crystal & space group & case & method & DOS near E_F (about ±0.4 eV) [states/eV per atom] \\
\hline
InAlNSb & R3m & neutral Sb vacancy, 28-atom cell & LDA & 0.210 \\
S-phase MgCuAl2 & - & Au at the Cu position, 1/8 substitution & PBE & 0.268 \\